| Formula | Case | Method | Remark | Result |
|---|---|---|---|---|
| low-density amorphous InGaZnO4 (4.75 g/cm³) | Ga atom (bonded to 4 O; 3.32 Å from the defect) at an O vacancy holding two H (charge +2; as one H on metal and a hydroxyl; the missing O was bonded to 1 Ga and 2 Zn; nearest metals Ga at 1.8 Å, Zn at 2.5 Å, Zn at 2.8 Å, In at 3.1 Å and Ga at 3.7 Å) | HSE06 on r2SCAN geometries | such values missed their lab check; a learned potential made the glass | ⁷¹Ga C_Q 21.2 MHz |
| amorphous phase of In-Ga-Zn-O with 3:1:1 cation stoichiometry | Ga atom (bonded to 4 O at 1.83 to 1.86 Å), defect-free quenched configuration #2 | r2SCAN | such values missed their lab check; a learned potential made the glass | ⁷¹Ga C_Q 15.2 MHz; quadrupolar asymmetry parameter ηQ 0.82 |
| amorphous In-Ga-Zn oxide (In:Ga:Zn = 1:3:2) | Ga atom (with a share of the trapped electrons; neighbours O at 1.83, 1.97 and 2.02 Å; nearest metal In at 2.64 Å; 2.2 Å from the defect) at an O vacancy holding one H (charge -1; as H on metal; the missing O was bonded to 1 In and 3 Ga; nearest metals Ga at 1.8 Å, Ga at 2.2 Å, In at 2.2 Å, Ga at 2.4 Å and Ga at 3.0 Å) | HSE06 on r2SCAN geometries | such values missed their lab check; a learned potential made the glass; metals trap two of the electrons, and in HSE06 such forms are almost never as stable as charge +1; includes a lasting rearrangement of the glass | ⁷¹Ga C_Q -32.4 MHz; quadrupolar asymmetry parameter ηQ 0.37 |
| Ga2O3 (amorphous) | Ga atom (bonded to 5 O; 3.72 Å from the defect) at interstitial H (charge -1; as H on metal; nearest metals Ga at 1.6 Å, Ga at 2.0 Å, Ga at 2.7 Å, Ga at 2.8 Å and Ga at 3.2 Å) | r2SCAN | such values missed their lab check; a learned potential made the glass; usually not the lowest form at this charge | ⁷¹Ga C_Q -9.2 MHz; quadrupolar asymmetry parameter ηQ 0.49 |
| amorphous phase of In-Ga-Zn-O with 1:4:1 cation stoichiometry | Ga atom (bonded to 4 O; 3.99 Å from the defect) at an O vacancy holding one H (charge -1; as H on metal; the missing O was bonded to 3 Ga; nearest metals Ga at 1.8 Å, Ga at 2.0 Å, Ga at 2.3 Å, In at 2.8 Å and Ga at 2.9 Å) | HSE06 on r2SCAN geometries | such values missed their lab check; a learned potential made the glass; metals trap two of the electrons, and in HSE06 such forms are almost never as stable as charge +1; includes a lasting rearrangement of the glass | ⁷¹Ga C_Q -9.5 MHz |